Simulation summary

TaK2FrPo4 (I-42m); r²SCAN+rVV10 shifted to the HSE06 gap; refractive index at long wavelengths 2.49; electronic permittivity 6.19; refractive index at 589 nm 3.01; birefringence at long wavelengths 0.032; birefringence at 589 nm 0.074; onset of direct absorption at 1 per μm 1.63 eV